Computed values

Q: What does DFT (r2SCAN) give for ZnSc₃O (Pm3̄m)?
A: The resistivity at 300 K of a square wire 8 nm wide in r2SCAN is 38.9 μΩ cm.

Q: What does DFT (r2SCAN) give for Hf₂GaAsTe₂ (P4̄m2)?
A: The resistivity at 300 K of a square wire 8 nm wide in r2SCAN is 148.5 μΩ cm.

Task: estimate the DFT (r2SCAN) result for NbTaC₂ (P6₃/mmc).
Answer: resistivity at 300 K of a square wire 8 nm wide in r2SCAN 55.8 μΩ cm

Q: What does DFT (r2SCAN) give for PtSrN (P4₂/mmc)?
A: The resistivity at 300 K of a square wire 8 nm wide in r2SCAN is 5.5 μΩ cm.